When a surface Ir atom (bonded to 9 Ir, and to N of the adsorbate; 0.1 Å above the adsorbate-free surface's top heavy atom; one of 3 alike) beside intact adsorbed W(NtBu)2(NMe2)2 on clean Ir(111) (adsorbate coverage of 0.63 per nm²) is calculated with r2SCAN on r2SCAN+rVV10 geometries, the Bader charge on Ir in the ground state is 0.14 e and the q_Bader(Ir) with the core hole (hole charge included) is -0.02 e. When gallium on the arsenic site next to the hydrogen interstitial (Ga_As–H_i) in zinc-blende GaAs (charge 0, spin 1/2, about Cs symmetry, nucleus: As with 4 Ga at 2.43 to 2.46 Å, 3.87 Å from the atom with the most spin) is calculated with r2SCAN on HSE06 geometries, the ⁷⁵As NQCC is 16.0 MHz and the spin density integrated over the atom's Voronoi cell is 0.060 electrons. When Ga substituting for one Ti atom at a depth of 3.8 Å in Si/Ti-terminated Ti5Si3(0001) is calculated with BEEF-vdW on rescaled rev-vdW-DF2 geometries (remark: the same calculation in rev-vdW-DF2 missed its lab check on pure metals; run without spin, though it may be magnetic), the Ga-on-Ti defect formation energy E_f (chemical potentials: gas-phase GaH3 − 3/2 H2 for Ga, elemental solid for Ti) is 0.25 eV. When diffusion of the pair of substitutional Ag and a vacancy on Si sites along the (211) twin boundary in C11b WSi2 is calculated with RPBE (remark: not checked against measurements), the [1-20] migration barrier is 1.92 eV, the [21-5] migration barrier is 1.92 eV and the migration barrier along the easiest direction, referenced to bulk is 1.20 eV. When the gas-phase ligand-exchange reaction GeCl(CH3)3 + Al(CH3)3 → Ge(CH3)4 + Al(CH3)2Cl is calculated with ωB97X-D3(BJ), the Ge–Cl bond distance (reacting bond, first reactant) is 2.18 angstrom, the Mayer bond order of the reacting Ge-Cl bond in the first reactant is 0.95, the Hirshfeld charge of Ge in the first reactant is 0.42 e, the bond distance d(Al–C) (reactant 2, reacting bond) is 1.96 angstrom, the BO_Mayer(Al–C) of the reacting bond in reactant 2 is 1.05 and the aluminum partial charge in reactant 2 (Hirshfeld scheme) is 0.59 e. We ran HSE06 on Ca on Al's site next to Mg on Al's site in α-Al2O3 in R-3c (charge -1, spin 1/2, about C1 symmetry, nucleus: Al with 6 O at 1.85 to 1.98 Å, 1.85 Å from the atom with the most spin) (remark: the isotropic part lacks core polarization) and found that its isotropic component of the aluminum-27 hyperfine interaction is -12.2 MHz and its ²⁷Al anisotropic hyperfine constant b (A∥ = a + 2b) is 1.00 MHz. We ran G0W0@ωB97X-D3(BJ)//ωB97X-D3(BJ) on gaseous Rh(MeCp)(C4H6) (name: (butadiene)(methylcyclopentadienyl)rhodium) (remark: not checked against measurements) and found that its binding energy of occupied level 7, counted from the highest, with levels of like energy grouped is 11.2 eV, its binding energy of occupied level 8, counted from the highest, with levels of like energy grouped is 12.5 eV, its binding energy of occupied level 9, counted from the highest, with levels of like energy grouped is 12.8 eV, its binding energy of occupied level 10, counted from the highest, with levels of like energy grouped is 13.3 eV, its binding energy of occupied level 11, counted from the highest, with levels of like energy grouped is 13.8 eV and its binding energy of occupied level 12, counted from the highest, with levels of like energy grouped is 14.6 eV. We ran r2SCAN with half a core hole on an O atom (neighbours Ga at 1.82 Å (which has 4 O), In at 2.11 Å (6 O), In at 2.14 Å (6 O); 3.88 Å from the defect) at an O vacancy (charge 0; the missing O was bonded to 1 In and 2 Ga; nearest metals Ga at 1.6 Å, Ga at 1.8 Å, In at 2.2 Å, Ga at 3.2 Å and Ga at 3.5 Å) in a-In-Ga-O (cation ratio In:Ga = 1:2) (remark: such values missed their lab check; a learned potential made the glass) and found that its O K-edge XANES onset shift (same atom, with defect minus without) is -0.43 eV and its change in oxygen K-edge X-ray absorption centroid energy from that of the same atom without the defect is -0.13 eV. When Ni(CH2CHCH2)2/Si-terminated NiSi2(111) with an H precoverage of 7.8 nm⁻² (supercell area of 1.15 nm²) is calculated with rev-vdW-DF2 (remark: this method missed its lab check on clean surfaces; the layer rearranges into a higher form than its reference, and a lower one may exist), the ΔE_ads (negative for stable adsorption) is -1.59 eV and the ΔΔE_ads vs. clean surface (positive = weaker binding) is 1.31 eV. We ran PBEsol (partly with r2SCAN force constants) + T-matrix and Boltzmann transport on the gold interstitial (Au_i) in zinc-blende InP in F-43m (q = +1, without phonon-carrier scattering) (remark: the same calculation in r2SCAN missed its lab check on dopants that give free carriers; the defect's scattering is probably a little low; rough, as it's largely extrapolated to long waves; rough, as an atom is too loosely held to be harmonic) and found that its phonon heat conductivity for 1 × 10²¹ defects per cubic centimeter at 300 K is 4.99 W m⁻¹ K⁻¹. When the gas-phase proton-transfer reaction GeH(OCH3)3 + CH3OH → Ge(OCH3)4 + H2 is calculated with ωB97M-V//ωB97X-D3(BJ) (remark: this method missed its lab check on activation energies), the enthalpy barrier at 298 K with respect to the free reactants on the singlet potential energy surface is 131.5 kJ mol⁻¹. When gaseous NiO(OH) (name: hydroxooxonickel) is calculated with G0W0@ωB97X-D3(BJ)//ωB97X-D3(BJ) (remark: not checked against measurements), the binding energy of occupied level 13, counted from the highest, with levels of like energy grouped is 13.5 eV, the binding energy of occupied level 14, counted from the highest, with levels of like energy grouped is 14.8 eV, the binding energy of occupied level 15, counted from the highest, with levels of like energy grouped is 15.3 eV, the binding energy of occupied level 16, counted from the highest, with levels of like energy grouped is 15.5 eV, the binding energy of occupied level 17, counted from the highest, with levels of like energy grouped is 16.8 eV and the binding energy of occupied level 18, counted from the highest, with levels of like energy grouped is 17.3 eV.